Calculated properties

At the optB88-vdW level, Nb3 Pt4 Ta5 [I4mm] (remark: doubtful: it includes the strain energy of another functional's geometry) shows a ΔE_mix vs. P4/nmm Nb2Pt and P4/nmm Ta2Pt of -19.29 meV atom⁻¹.